Calculated properties

| formula | space group | system | method | result |
|---|---|---|---|---|
| AlB2-type NbB2 | - | under biaxial strain of +1.6% in the (10-10) plane | DFT-HSE06 | mean density of states in a window of roughly ±0.2 eV centred on EF 0.292 states/eV per atom; Fermi-surface average of vF 9.647 10⁵ m/s; strain energy 9.509 meV atom⁻¹; mean biaxial stress (tension positive) 10.33 GPa |
| Bi3InO | Pm-3m, no. 221 | - | DFT-HSE06 | volume per atom 25 Å^3/atom |
| La2Ga3Ge | Pmm2, no. 25 | - | DFT-PBEsol | mean density of states in a window of roughly ±0.2 eV centred on EF 0.360 states/eV per atom; ħω_p (directional average) 3.528 eV; ⟨ρλ⟩ (orientational average) 20.87 10⁻¹⁶ Ω m² |
| AsSb3Se4Te2 | Pm | - | PET-OMat-S+D3(BJ) (machine-learned potential) | bulk modulus B 35 GPa |